- bare θ-TaN(0001), ending in Ta, surface Ta atom (bonded to H and 3 N, and to O and C of the adsorbate; level with the adsorbate-free surface's top heavy atom) beside reacted acetic acid (split into C2H3O (on Ta), O (on Ta) and H (on Ta)), areal coverage of 1.12 per square nanometer: PBEsol ΔSCF on r²SCAN+rVV10 geometries (remark: its lab check passed, but had no case like this; the surface is metastable, as it has a lower form; other products may be lower) Ta 4f7/2 chemical shift referenced to the substrate's own Ta 4f7/2 line -0.34 eV